| Formula | Space group | System | Theory | Remark | Result |
|---|---|---|---|---|---|
| H-covered Ru(0001) (θ = 1 ML, fcc sites) | - | surface Ru atom (bonded to 3 H and 9 Ru, and to C of the adsorbate; 0.7 Å above the adsorbate-free surface's top heavy atom) beside intact adsorbed 1,3-dimethylimidazol-2-ylidene, surface coverage 0.99 nm⁻² | RPBE ΔSCF on r2SCAN+rVV10 geometries | its lab check passed, but had no case like this; at best metastable, as a reacted form is lower | core-level Ru 3d5/2 binding energy (from the Fermi level, calibrated to one measured line) 279.96 eV; core-level Ru 3d5/2 binding-energy shift (relative to the substrate's own line) -0.03 eV |
| out-diffusion of carbon at the (111) face of palladium | - | C areal density 1.7 nm⁻², from the energetically preferred site 2.15–4.3 Å below the surface to that in the top 2.15 Å | BEEF-vdW + harmonic transition-state theory on rescaled rev-vdW-DF2 geometries and vibrations | - | log10 of the rate constant in s⁻¹ (200 °C) -0.8; log10 of the rate constant in s⁻¹ (300 °C) 1.6; log10 of the rate constant in s⁻¹ (400 °C) 3.3 |
| gas-phase ion-pair formation e⁻ + WOCl4(PMe3) → WOCl3(PMe3)⁺ + Cl⁻ + e⁻ | - | - | B2GP-PLYP-D3(BJ)//ωB97X-D3(BJ) | not checked against measurements | thermochemical threshold energy at 0 K 6.08 eV |
| (100) LiF | - | reaction Li* + F* + Hacac(g) → Li(acac)* + HF(g) at a top Li atom (originally bonded to 5 F), 1.18 nm² supercell | ωB97M-V//r2SCAN+rVV10 | not checked against measurements | reaction energy of the ligand's uptake 0.94 eV |
| self-trapped holes (a peroxide at charge +2) in amorphous InGaZnO4 of low density (5.24 g/cm³) | - | Fermi level at the conduction band minimum, against the perfect film | DD-PBE0 | a learned potential made the glass; not checked against measurements, and a related check on crystals missed | standard deviation over sites at the top of the valence band of the formation energy (charge +2) 0.42 eV |
| bond-breaking step that turns adsorbed Ti(C$_6$H$_6$)(NH$_3$) into adsorbed Ti(C$_6$H$_6$)(NH$_2$) plus hydrogen adatom on N/Ti-terminated TiN(100) | - | - | rev-vdW-DF2 | - | N-H distance in the transition state (breaking bond) 1.36 Å; magnitude of the transition state's imaginary frequency (rigid slab) 1365 cm-1; net Bader charge on the adsorbate in the transition state 0.24 e; zero-point correction to the forward barrier -0.14 eV |
| amorphous TiO2 with 4.1 OH per nm² | - | RuO4 adsorbed, 1.46 nm² cell | r2SCAN+rVV10 | not checked against measurements; one patch of a glass that a learned potential made | molecular adsorption energy (negative if bound) -0.72 eV |
| isolated neutral Ne–Sc diatomic system | - | lowest electronic state found, relative to the separated-atom limit | scalar-relativistic Hartree-Fock | not checked against measurements | interaction energy (2.6 Å apart) 0.365 eV; interaction energy (2.8 Å apart) 0.268 eV; interaction energy (3 Å apart) 0.194 eV; interaction energy (3.25 Å apart) 0.126 eV |
| gaseous SiCl(OH) | - | name: chloro(hydroxo)silicon | B2GP-PLYP-D3(BJ)//ωB97X-D3(BJ) | not checked against measurements | vertical ionization energy 10.02 eV; adiabatic ionization energy 9.31 eV; vertical electron affinity 0.12 eV; adiabatic electron affinity 0.40 eV; anion vertical detachment energy 0.66 eV |
| isolated neutral Mg–Ba diatomic system | - | spin treatment: unrestricted, state: lowest found | scalar-relativistic Hartree-Fock | unlike r2SCAN's | net number of unpaired spins (2.8 Å apart) 0.00; net number of unpaired spins (3 Å apart) 0.00; net number of unpaired spins (3.25 Å apart) 0.00 |
| HfO$_2$ on InP(001) with In termination | - | In atom (bonded to 1 H at 1.75 Å, 2 O at 2.19 to 2.43 Å and 2 P at 2.51 to 2.58 Å; 0.9 Å into the InP from the interface) in a stack | HSE06 | one small model of the interface | intrinsic-atomic-orbital (IAO) charge of In (ground state) 0.56 e |
| the gas-phase ion-pair formation e⁻ + Pd(OAc) → Pd⁺ + OAc⁻ + e⁻ | - | - | CCSD(T)//ωB97X-D3(BJ) | not checked against measurements | thermochemical threshold energy at 0 K 8.00 eV |
| fluorinated monoclinic HfO$_2$($\bar{1}$11) with 18.3 × 10¹⁴ F atoms/cm² | - | one impact of a neutral 5 eV Cl atom, incident along the normal, on a line that passes 1.14 Å from F 1.0 Å above the top and 1.30 Å from Hf 0.5 Å below the top, slab at 0 K, at the moment of the greatest force on the projectile | r2SCAN molecular dynamics | one trajectory, not a mean | force on the projectile 5.7 eV/Å; distance from the projectile to the nearest F atom 1.88 Å; depth of the projectile (below the host's highest atom, negative above it) -2.23 Å |
| alpha-quartz silica | P3$_2$21 | Li$_{\mathrm{i}}$, charge 0, spin 1/2, about C1 symmetry, nucleus: Li with 4 O at 1.82 to 2.03 Å and 1 Si at 2.58 Å, part of the defect, 2.68 Å from the atom with the most spin | HSE06 | this charge is never the stable one; its structure isn't quite that of the measured centre | principal ⁷Li hyperfine value (smallest in size) 1.52 MHz; principal ⁷Li hyperfine value (middle in size) 2.22 MHz; principal ⁷Li hyperfine value (largest in size) 4.42 MHz |
| α-alumina | R$\bar{3}$c | Pt$_{\mathrm{i}}$, ground-state structure at each charge state q | HSE06 | the supercell may bias an open shell's anisotropy; not checked against measurements | transition level above the valence band top at a hydrostatic volume change of -1.5% (+2/+1) 3.830 eV; transition level above the valence band top at a hydrostatic volume change of +1.5% (+2/+1) 3.811 eV; transition level above the valence band top at -2% biaxial strain in the (001) plane (+2/+1) 3.863 eV; transition level above the valence band top at +2% biaxial strain in the (001) plane (+2/+1) 3.531 eV; transition level above the valence band top at -1% strain under uniaxial stress along [100] in the most favourable orientation (+2/+1) 3.856 eV; transition level above the valence band top at +1% strain under uniaxial stress along [100] in the most favourable orientation (+2/+1) 3.817 eV |
| interstitial Au atom in hydrogenated amorphous silicon containing 10 at.% hydrogen | - | charge state 0, ground-state site in each structural model, averaged over models | r²SCAN | not checked against measurements; a learned potential made the glass; charge or spin leaves the guest in some cells; the glass settled further in some cells | solution energy (against bulk Au) -0.18 eV; solution energy (against a free Au atom) -3.60 eV |
| (111) surface of silicon with one H atop every top-layer Si atom | - | etch step (*Si)3SiF + F2(g) → (*Si)2SiF2 + *SiF (F2 breaking the Si-Si back bond), 1.15 nm² supercell | ωB97M-V//r2SCAN+rVV10 | not checked against measurements | reaction energy (from the separated reactants to the product) -7.08 eV |
| tetragonal zirconia | - | Cd$_{\mathrm{Zr}}$ | HSE06 | this charge state isn't settled | distance from the Cd atom to its nearest neighbour, O (charge +2) 2.23 Å; displacement of the Cd atom from the lattice site (charge +2) 0.04 Å; distance from the Cd atom to its nearest neighbour, O (charge 0) 2.21 Å; displacement of the Cd atom from the lattice site (charge 0) 0.04 Å; distance from the Cd atom to its nearest neighbour, O (charge -2) 2.22 Å; displacement of the Cd atom from the lattice site (charge -2) 0.00 Å |
| HCO adsorbed on O-precovered Rh(111) with 7.9 O atoms per nm² | - | supercell area of 1.01 nm² | rev-vdW-DF2 | this method missed its lab check on clean surfaces; the layer rearranges into a higher form than its reference, and a lower one may exist; an adsorbed state may be short-lived; the search may have missed a lower arrangement of the layer | change in adsorption energy from the clean surface (positive if weaker) 0.95 eV |
| gas-phase DEA channel MgCl(NCO) + e⁻ → MgCl + NCO⁻ | - | - | PBE0-D3(BJ)//ωB97X-D3(BJ) | not checked against measurements | thermochemical threshold energy at 0 K 1.16 eV |
| La-substituted InGaZnO$_4$ (R3m, 25% of the Zn sublattice, 3.1×10²¹ cm⁻³) | - | Ga and Zn on separate crystal planes, periodically arranged neutral dopants, cell fixed to the undoped r2SCAN one, spin-orbit interaction omitted | HSE06 on r2SCAN geometries | not checked against measurements | Fermi level above the conduction band edge (undoped host with as many electrons in jellium) 2.116 eV |
| WF$_4$(NCO) + F channel of gas-phase WF$_5$(NCO) dissociation | - | - | r2SCAN-D4//ωB97X-D3(BJ) | not checked against measurements | bond dissociation energy at 0 K 5.22 eV |
| In-Ga-Zn oxide (amorphous, 2:2:1 metal atomic ratio) | - | In atom (bonded to 6 O at 2.12 to 2.63 Å), no defects, quench #6 | LAK on r2SCAN geometries | such values missed their lab check, which had only other elements; a learned potential made the glass; the sign means little, as η is near 1 | quadrupole coupling C_Q of ¹¹⁵In 202 MHz |
| C-type scandium oxide | - | H$_{\mathrm{i}}$ | r2SCAN with HSE06 band edges | a lower state may be missing | highest stable charge 1 e; lowest stable charge -1 e |
| ferroelectric orthorhombic (Pca2_1) HfO$_2$(001) sandwiched between short-circuited Co-terminated CoSi$_2$(001) electrodes | - | 8 cation planes thick, fluorite-type CoSi2 strained to fit the film, abrupt single-domain model, polarization counted from cubic fluorite, at the interface that the polarization points away from | r2SCAN+rVV10 | not checked against measurements; the electrode is strained by up to 5.6% | distance from the film's outermost cations to the electrode's first plane 2.42 Å; buckling of the electrode's first plane 0.00 Å; Bader charge of the nearer half of the electrode 2.99 e/nm²; mean Bader charge of the film's outermost O -1.25 e; greatest height of the film's O beyond its outermost cations 1.26 Å |
| NH$_2$NH* decomposition to NH$_2$* and NH* over the N-terminated (10$\bar{1}$1) facet of epsilon-TaN | - | - | optB88-vdW//rev-vdW-DF2 | the same calculation in rev-vdW-DF2 missed its lab check | activation barrier from the adsorbed reactant 0.27 eV |
| gas-phase negative ion formation via e⁻ + TaO$_2$Br → TaO$_2$⁻ + Br | - | - | PBE0-D3(BJ)//ωB97X-D3(BJ) | not checked against measurements | thermochemical threshold energy at 0 K 1.83 eV |
| the reaction SiH3N(CH3)2* → SiH2N(CH3)2* + H* on Mo(321) | - | - | harmonic transition-state theory on RPBE//rev-vdW-DF2 | it probably has a faster way to split | log10 of the forward rate constant in s⁻¹ (200 °C) 13.0; log10 of the forward rate constant in s⁻¹ (300 °C) 13.1; log10 of the forward rate constant in s⁻¹ (400 °C) 13.1; log10 of the backward rate constant in s⁻¹ (300 °C, per site at unit coverages) 5.2; log10 of the reaction probability per collision from the gas (300 °C) 0.0 |
| otherwise H-passivated Ge(001)-2×1 surface | - | reaction GeH3* + H* → GeH2* + H2(g) (elimination from an adsorbed fragment; the group's H leaves with the other site's H) at neighbouring atoms of two dimers in one row (Ge-GeH3 and Ge-H), 2.56 nm² supercell | HSE06-D3(BJ)//r2SCAN+rVV10 with a ωB97M-V cluster correction | not checked against measurements | reaction energy (to the separated products) 1.06 eV; reaction energy (to the adsorbed products, before desorption) 2.29 eV |
| hydrogenated amorphous silicon carbide (SiC:H) with 42% H (modelled as Si40C44H60) | - | reaction Si-H + HF → Si-F + H2 of one molecule with one Si-H bond, at one 1.49 Å bond picked as typical, with the attacked Si bonded to 2 H and 2 C, and the leaving H to 1 Si | r2SCAN+rVV10 | this method missed its lab check on reaction energies; the glass is a bond-switching model | reaction energy (from the free gas and the empty glass, with the by-product removed to the gas, negative if favourable) -1.34 eV |
| ScNi | Pm-3m | - | RPBE | not checked against measurements | squared Drude plasma energy 38.4 eV² |
| In-Ga-Zn oxide (amorphous, 3:1:2 metal atomic ratio) | - | Ga atom (bonded to 4 O; 3.35 Å from the defect) at an O vacancy holding one H (charge +1; as H on metal; the missing O was bonded to 4 In; nearest metals In at 2.1 Å, In at 2.3 Å, In at 2.3 Å, In at 2.5 Å and Ga at 3.5 Å) | HSE06 on r2SCAN geometries | such values missed their lab check; a learned potential made the glass | quadrupole coupling C_Q of ⁷¹Ga 19.1 MHz |